Computed values

Crystal	Case	Theory	Remark	Result
Si-terminated CoSi2(111) with one Co atom 3.8 Å below the surface replaced by Hf	Hf moves off-site on relaxation	r2SCAN+rVV10 on rescaled rev-vdW-DF2 geometries	the same calculation in rev-vdW-DF2 missed its lab check on pure metals; the thin clean slab is slightly more stable with its upper planes slid; a host atom moved far off its site	substitution energy (Hf taken from solid Hf, Co returned to ferromagnetic solid Co) 1.89 eV
an interstitial O2 molecule in amorphous Ga-Zn oxide (Ga:Zn = 2:1)	at a site beside a void where it rests at charge 0 as a triplet O2 molecule, with O bonded to no metal, and O bonded to no metal	DD-PBE0	a learned potential made the glass; not checked against measurements, and a related check on crystals missed; one site in one model	transition level below conduction band (0/-2) 1.18 eV; transition level below conduction band (0/-1) 1.10 eV; transition level below conduction band (-1/-2) 1.26 eV